DFT results

| Compound | Space group | Case | Method | Result |
|---|---|---|---|---|
| Al6 Ni1 Ti1 | C2/m | C2/m order with 83% unlike pairs | GGA-PBEsol | average DOS within approximately ±0.4 eV of the Fermi level 0.449 states/eV per atom; E_rel (reference: C2/m ordering, 50% unlike pairs) 3.124 meV per atom |
| Ge7Si6C3 | R3m | - | MGGAC | average DOS within approximately ±0.4 eV of the Fermi level 0.079 states/eV per atom |